MoSi2 [I4/mmm, #139], hydrogen displaced off-center from the silicon lattice site
functional: RPBE
remark: not checked against measurements; may not be converged with the cell's size
relative formation energy of H (most stable site = 0) under extreme Mo-rich conditions, at which a native defect forms at no energy cost: 0.00 eV
relative formation energy of H (most stable site = 0) under extreme Si-rich conditions, at which a native defect forms at no energy cost: 2.32 eV
formation energy relative to the most stable H site, at the midpoint of the chemical potential range: 0.42 eV

Mo3Si [Pm-3n, #223], hydrogen displaced off-center from the molybdenum lattice site
functional: DFT (PBEsol)
remark: not checked against measurements
relative formation energy of H (most stable site = 0) under extreme Mo-rich conditions, at which a native defect forms at no energy cost: 1.63 eV
relative formation energy of H (most stable site = 0) under extreme Si-rich conditions, at which a native defect forms at no energy cost: 0.70 eV
formation energy relative to the most stable H site, at the midpoint of the chemical potential range: 1.16 eV